Computed values

formula, symmetry, case, method, remark, result, observed
Pb₂CdO₂Cl₂, "C2/m, no. 12", -, r2SCAN+rVV10, -, net magnetic moment μ 0.00 μB per atom, -
AsPO₄, "P2₁, no. 4", -, HSE06, without LO-TO splitting, highest Γ-point phonon frequency 1179 cm⁻¹, -
Hf3ZrSn2C2, P3m1, -, r2SCAN, -, solar absorption efficiency of a flat surface 46 %; −Re(ε)/Im(ε) at a wavelength of 450 nm 0.00; reflectivity at 450 nm 49 %; reflectivity difference ΔR between polarisations at λ = 450 nm 2 points, -
CsCuCd2Te3, Ama2, compare: mixture, RPBE, -, V0 (RPBE) 37.65 Å3/atom; ΔEf (RPBE) -0.523 eV atom⁻¹, -
NaLiTe₂, "Pmma, no. 51", -, r2SCAN+rVV10, -, maximum plasma frequency over all directions 9.06 eV; largest minus smallest principal plasma frequency 7.60 eV, -
lead(II) sulfide, "Cmcm, no. 63", -, "r2SCAN, of the electrons alone, at long wavelengths", -, n 3.374; linear birefringence 0.726, "PbS (Fm-3m): refractive index = 4.3 (at 632 nm, 298 K)"
LaIr₂B₂C, "I4/mmm, no. 139", -, PBE, -, crystallographic density Dx 11.64 g/cm^3; decomposition energy ΔEd (compound minus competing phases) 63 meV/atom; E_coh per atom 7.10 eV atom⁻¹; density of states at the Fermi level 0.39 per eV per atom, -
rock-salt ScAs, Fm-3m, -, PBEsol, -, λep⟨(ħω)²⟩ 85 meV²; ω_log 23.3 meV, -
Cu₂SiSe₃, "Imm2, no. 44", "temperature: 600, doping: 20", r2SCAN, -, "n-type conductivity mass at 600 K and a doping level of 10²⁰ cm⁻³ 0.38 mₑ; n-type Fermi surface complexity factor Nv*K* at 10²⁰ cm⁻³ and 600 K 3.3; inertial (conductivity) effective mass at 600 K with 10²⁰ holes/cm³ 0.66 mₑ; Nv*K* for holes (p = 10²⁰ cm⁻³, T = 600 K) 2.1; two-signed Seebeck coefficient at 600 K 11 uV/K", -
HgTaO₃, "P3̄1m, no. 162", -, HSE06, -, calculated minimum direct band gap 3.47 eV; crystallographic density Dx 7.77 g/cm^3; decomposition energy ΔEd (compound minus competing phases) -10 meV/atom, -
Ca₅Au₂Te₂, "R3̄m, no. 166", -, r2SCAN+rVV10, -, maximum on-site magnetic moment 0.05 Bohr magnetons; net magnetization 0.03 T; absolute spin polarisation at the Fermi level 61 %; energy change from FM to the most stable non-FM ordering 7 meV per magnetic atom, -
Rb5K7Se6, Amm2, -, r2SCAN+rVV10, -, low-frequency dielectric constant 12.7, -
BaMgAl₂Si, "I4mm, no. 107", -, PBEsol, -, net magnetic moment μ 0.00 μB per atom, -
cadmium cyanamide, "R3̄m, no. 166", -, r2SCAN+D4, -, lowest optical phonon frequency 201 cm⁻¹; highest zone-centre vibrational frequency including the LO shift 2230 cm⁻¹; total width of the hyperbolic bands 225 cm⁻¹; frequency of the softest polar mode 201 cm⁻¹, -
YPt₃P, "P4mm, no. 99", -, r2SCAN, -, crystallographic density Dx 13.44 g/cm^3; decomposition energy ΔEd (compound minus competing phases) -15 meV/atom; density of states at the Fermi level 0.40 per eV per atom, -
Rb₃AgO, "Pm3̄m, no. 221", -, HSE06, -, heat of formation -0.48 eV atom⁻¹, -
BaLaInTe₃, "C2/m, no. 12", -, "a calculation of effective masses (r2SCAN on HSE06's structure, without spin-orbit coupling)", -, "smallest principal effective mass of holes 0.16 mₑ; maximum eigenvalue of the hole effective-mass tensor 7.12 mₑ; m*_DOS,h 2.93 mₑ; min[E_VB1(k) − E_VB2(k)] for the top two valence bands near the VBM 0.77 eV; minimum energy spacing between the highest and second-highest valence bands near the band edge 0.44 eV", -
AgAsS, "Pnma, no. 62", -, r2SCAN+D4, -, mean atomic volume 23.0 Å3/atom, -
ScAlN₂, "R3m, no. 160", -, r2SCAN+rVV10, -, crystallographic density Dx 3.36 g/cm^3; E_coh per atom 6.03 eV atom⁻¹, -
2H-copper scandium oxide, "P6₃/mmc, no. 194", -, r2SCAN, -, net magnetic moment μ 0.00 μB per atom, -
RbNaSiO₃, "Pc, no. 7", -, r2SCAN, without LO-TO splitting, highest Γ-point phonon frequency 1095 cm⁻¹, -
CdGeP₂S₆, "R3, no. 146", -, r2SCAN, -, optical dielectric constant 6.84, -
NaRhO2, R-3m, "temperature: 300, grain: 20", "Boltzmann equation in PET-MAD, on a structure that the potential relaxed and DFT didn't", -, "orientationally averaged κph at T = 300 K from the BTE with MLIP force constants 38.17 W/(m K); maximum directional lattice thermal conductivity κ_lat at T = 300 K (BTE with MLIP force constants) 52.00 W/(m K); κL along the lowest-κ direction at 300 K (MLIP, BTE) 10.51 W/(m K); ratio of κL along the most conductive direction to that along the least conductive at 300 K (Boltzmann transport, ML interatomic potential) 4.95; Tr(κL)/3 of the isotope-pure crystal at 300 K from the phonon Boltzmann equation with an ML interatomic potential 38.19 W/(m K); average phonon linewidth-to-frequency ratio at 300 K from the Boltzmann transport equation with a machine-learned interatomic potential 1.2 %", -
cesium dibromochloride, "P4/nmm, no. 129", -, r2SCAN+rVV10, -, heat of formation -1.16 eV atom⁻¹, -
LaCu₄PO, "Cmcm, no. 63", "wavelength: 633, thickness: 10", r2SCAN+rVV10, -, b* value 1; chroma C* 1; solar absorption efficiency of a flat surface 52 %; daylight transmittance at a film thickness of 10 nm 29 %; hyperbolic window width ΔE 0.83 eV; reflectivity difference ΔR between polarisations at λ = 633 nm 22 points, -
Li₄ZnN₂, "Immm, no. 71", -, optB86b-vdW, -, heat of formation -0.44 eV atom⁻¹, -
Na₂MgSiS₄, "Pc, no. 7", -, r2SCAN, -, net magnetic moment μ 0.00 μB per atom, -
NbNi₂Ir, "Pmmn, no. 59", -, "r2SCAN, from the Fermi surface", -, mean intraband plasma frequency 2.29 eV, -
olivine-type Ca₂GeS₄, -, -, "r2SCAN+rVV10 with independent particles and HSE06's gap, where absorption reaches 1 per μm", "by direct transitions alone, 0.28 eV above the indirect gap", threshold energy hν for an absorption coefficient of 1 per micron 4.00 eV, -
ZrHCl, "R3̄m, no. 166", -, PBE, -, net magnetic moment μ 0.00 μB per atom, -
Li₂ZrTeO₆, "R3, no. 146", -, HSE06, -, calculated minimum direct band gap 5.27 eV, -
KZnSb, "P6₃/mmc, no. 194", -, "an independent-particle absorption spectrum (r2SCAN+rVV10, shifted to HSE06's gap)", -, double refraction for 589 nm light 1.056; n(589 nm) 3.32; calculated energy of the absorption threshold above the fundamental gap 0.02 eV, -